compound  symmetry  method  remark  energy of mixing from AgBC4N4 and AgBC4P4 in the P-43m structure [meV/atom]
orthorhombic AgBC₄P₂N₂  Cmm2  MS0  doubtful: the cell and its end members may not have kept one structure  -31.82
rhombohedral AgBC₄P₃N  R3m  DFT-HSE06  doubtful: it includes the strain energy of another functional's geometry  -22.41